Formula, Space group, Case, Theory, Result
YFe5, P6/mmm, "(0001) plane strained biaxially by -3%, remaining dimensions unchanged", GGA-PBEsol, theoretical E_gap 0.0 eV
Sr2ZnBi2, Ibam, on the lattice of Ba2ZnBi2, GGA-PBE, theoretical E_gap 0.0 eV
BaCaRuO4, I4mm, "-3% biaxial strain in the (001) plane, other dimensions held", GGA-PBEsol, mean nearest-neighbour distance 2.087 Å; minimum first-shell distance around Ru 1.874 Å; largest Ru–ligand distance in the first coordination shell 2.161 Å
LiZnF3, Cmcm, under 16 GPa, GGA-PBE, unit-cell parameter a 2.791 Å; unit cell dimension b 9.099 Å; unit-cell parameter c 7.142 Å; ρ 4.736 g/cc; mean nearest-neighbour distance 1.975 Å; minimum first-shell distance around F 1.938 Å